First-principles data

formula, symmetry, case, method, remark, result
Pb2Te5, C2/m, on the lattice of Sn2Te5, r2SCAN, -, mean distance to the nearest neighbour 2.913 Å; mean distance from the Pb site to its 3 nearest neighbours 3.025 Å
Mo4Ru5Al, "P4/mmm, tetragonal", applied [100]–[001] shear of +1.5%, r2SCAN, -, mean distance to the nearest neighbour 2.657 Å; shortest distance from Mo to its first shell of neighbours 2.657 Å; longest distance from Mo to its first shell of neighbours 2.826 Å
Ca2CO4, "Pnma, orthorhombic", cell parameters taken from Ca2SiO4, r2SCAN, -, mean distance to the nearest neighbour 1.690 Å; mean distance from the C site to its 4 nearest neighbours 1.433 Å
HfMoSn2Se8, "C2/m, monoclinic", "(010) biaxial strain, ε∥ = -2.25%, ε⊥ = 0", r2SCAN+rVV10, -, mean distance to the nearest neighbour 2.616 Å; shortest distance from Mo to its first shell of neighbours 2.585 Å; longest distance from Mo to its first shell of neighbours 2.592 Å
NaCoRhF6, "P312, trigonal", cell parameters taken from AgCoRhF6, r2SCAN, -, mean distance to the nearest neighbour 2.053 Å; mean distance from the Na site to its 6 nearest neighbours 2.407 Å
C10H7Bi3, "P-1, triclinic", cell parameters taken from C10H7Sb3, HSE06+D3, -, mean distance to the nearest neighbour 1.368 Å; mean distance from the Bi site to its first shell of neighbours 1.970 Å
ZrSnS2Se2, -, "sheet, -1% equibiaxial in-plane strain", r2SCAN, -, mean distance to the nearest neighbour 2.595 Å; height between the outermost atoms 3.230 Å; shortest distance from S to its first shell of neighbours 2.531 Å; longest distance from S to its first shell of neighbours 2.678 Å
La6GePb2, "Amm2, orthorhombic", cell parameters taken from La6GeSb2, r2SCAN, -, mean distance to the nearest neighbour 3.160 Å; mean distance from the Pb site to its 9 nearest neighbours 3.410 Å
HfIr5Cd4, "P4/mmm, tetragonal", -, r2SCAN, -, mean distance to the nearest neighbour 2.769 Å; lattice constant a 3.257 Å; mean distance from the Cd site to its 8 nearest neighbours 2.804 Å
Y4SnTe4, "C2/m, monoclinic", "(100) biaxial strain, ε∥ = +1.5%, ε⊥ = 0", r2SCAN, -, mean distance to the nearest neighbour 3.096 Å; shortest distance from Y to its first shell of neighbours 3.081 Å; longest distance from Y to its first shell of neighbours 3.181 Å
C10H8Cl2AgI2N2, "P-1, triclinic", "(001) biaxial strain, ε∥ = -3.6%, ε⊥ = 0", r2SCAN+D3(BJ), -, mean distance to the nearest neighbour 1.363 Å; shortest distance from Cl to its first shell of neighbours 2.486 Å; longest distance from Cl to its first shell of neighbours 2.618 Å
Co7Al, "Fm-3m, cubic", "(001) biaxial strain, ε∥ = +1.6%, ε⊥ = 0", r2SCAN, -, mean distance to the nearest neighbour 2.524 Å; shortest distance from Co to its first shell of neighbours 2.524 Å; longest distance from Co to its first shell of neighbours 2.544 Å
DyTi2InGa3, Fmm2, +3.6% shear strain between [001] and [010], PBEsol, -, mean distance to the nearest neighbour 2.714 Å; shortest distance from Ti to its first shell of neighbours 2.703 Å; longest distance from Ti to its first shell of neighbours 2.878 Å
AgAu3Hg4S4, "P-1, triclinic", "(100) biaxial strain, ε∥ = +3%, ε⊥ = 0", HSE06, -, mean distance to the nearest neighbour 2.367 Å; shortest distance from Hg to its first shell of neighbours 2.432 Å; longest distance from Hg to its first shell of neighbours 2.639 Å
UH2O4, Cmce, +3% biaxial strain in the (100) plane, r2SCAN, doubtful: two programs disagree under PBEsol, mean distance to the nearest neighbour 1.321 Å; shortest distance from U to its first shell of neighbours 1.784 Å; longest distance from U to its first shell of neighbours 1.784 Å
CdI2-type ZrTe2, -, "uniaxially strained by +2% along [11-20], zero transverse strain", r2SCAN+D3(BJ), -, mean distance to the nearest neighbour 2.902 Å; shortest distance from Te to its first shell of neighbours 2.902 Å; longest distance from Te to its first shell of neighbours 2.915 Å
NaRuBiSbO6, "R3, rhombohedral", "(0001) biaxial strain, ε∥ = +2.4%, ε⊥ = 0", r2SCAN, -, mean distance to the nearest neighbour 2.096 Å; shortest distance from Na to its first shell of neighbours 2.302 Å; longest distance from Na to its first shell of neighbours 2.302 Å
Ca3Cu2Cd2P4, P-3m1, on the lattice of Ca3Cu2Zn2P4, PBEsol, -, mean distance to the nearest neighbour 2.529 Å; mean distance from the Cd site to its 4 nearest neighbours 2.569 Å
GdBi2O4Cl, "P4/mmm, tetragonal", "(001) biaxial strain, ε∥ = -3%, ε⊥ = 0", PBEsol, -, mean distance to the nearest neighbour 2.347 Å; shortest distance from Bi to its first shell of neighbours 2.196 Å; longest distance from Bi to its first shell of neighbours 2.196 Å
NbF4, "I4/mmm, tetragonal", "(001) biaxial strain, ε∥ = +3%, ε⊥ = 0", r2SCAN+D3(BJ), -, mean distance to the nearest neighbour 1.960 Å; shortest distance from Nb to its first shell of neighbours 1.867 Å; longest distance from Nb to its first shell of neighbours 2.098 Å
ordered In0.5Ga0.5B2As3, "Cm, monoclinic", "uniaxially strained by -3% along [001], zero transverse strain", HSE06, -, mean distance to the nearest neighbour 2.128 Å; shortest distance from As to its first shell of neighbours 2.057 Å; longest distance from As to its first shell of neighbours 2.149 Å
CoCu7, "P-6m2, hexagonal", cell parameters taken from AgCu7, r2SCAN, -, mean distance to the nearest neighbour 2.403 Å; mean distance from the Co site to its 11 nearest neighbours 2.552 Å
HfO2, "P42/mnm, tetragonal", cell parameters taken from TaO2, PBEsol, -, mean distance to the nearest neighbour 2.016 Å; mean distance from the Hf site to its 6 nearest neighbours 2.037 Å
Hf2Pt2Co2ZnGa, "P-4m2, tetragonal", "uniaxially strained by +2.25% along [110], zero transverse strain", PBEsol, -, mean distance to the nearest neighbour 2.693 Å; shortest distance from Hf to its first shell of neighbours 2.690 Å; longest distance from Hf to its first shell of neighbours 2.702 Å
Ti4PbSiN2, "P-6m2, hexagonal", cell parameters taken from Ti4SnSiN2, r2SCAN, -, mean distance to the nearest neighbour 2.264 Å; mean distance from the Pb site to its 12 nearest neighbours 3.008 Å
AlCl3, "R-3, rhombohedral", cell parameters taken from CoCl3, rev-vdW-DF2, -, mean distance to the nearest neighbour 2.303 Å; mean distance from the Al site to its 6 nearest neighbours 2.304 Å
W3ZrS7Se, -, sheet, r2SCAN, -, mean distance to the nearest neighbour 2.433 Å; height between the outermost atoms 3.348 Å; lattice constant a 3.282 Å; lattice constant b 11.49 Å; mean distance from the Zr site to its 6 nearest neighbours 2.589 Å
SnAt2, R-3m, on the lattice of PbAt2, r2SCAN+rVV10, -, mean distance to the nearest neighbour 3.281 Å; mean distance from the Sn site to its 6 nearest neighbours 3.281 Å
4H-ZnS, -, applied [0001]–[1-100] shear of +5.4%, HSE06, -, mean distance to the nearest neighbour 2.340 Å; shortest distance from S to its first shell of neighbours 2.337 Å; longest distance from S to its first shell of neighbours 2.364 Å
Sr2ZnO3, "P-3m1, trigonal", cell parameters taken from Ca2ZnO3, PBEsol, -, mean distance to the nearest neighbour 2.265 Å; mean distance from the Sr site to its 6 nearest neighbours 2.385 Å
Al5N3P2, I4/mmm, on the lattice of Al5N3As2, r2SCAN, -, mean distance to the nearest neighbour 2.041 Å; mean distance from the P site to its 4 nearest neighbours 2.339 Å
Y2AsPO6, "R3m, rhombohedral", cell parameters taken from Sc2AsPO6, HSE06, -, mean distance to the nearest neighbour 1.760 Å; mean distance from the Y site to its first shell of neighbours 2.122 Å